First-principles data

- MoNb (space group Cmmm): DFT-PBE mean atomic volume 17 Å^3/atom
- CdCu (space group P4mm): DFT (r2SCAN) DOS near EF (about ±0.2 eV) 0.268 states/eV per atom